{"compound": "the reaction Ru(cyclo[C(CHCH3)CHCHCHCHCH])* → Ru* + cyclo[C(CHCH3)CHCHCHCHCH]* on Ru(0001)", "method": "r2SCAN+rVV10//rev-vdW-DF2", "remark": "this method puts whole depositions too far uphill", "energy of reaction with all species adsorbed separately [eV]": -0.46}
{"compound": "bare Mo(110)", "system": "reaction BuSH → SBu* + H* (by S-H scission; BuSH = butanethiol), 1.12 nm² cell", "method": "r2SCAN+rVV10", "remark": "not checked against measurements", "energy of the adsorbed products relative to the separated reactants [eV]": -3.78}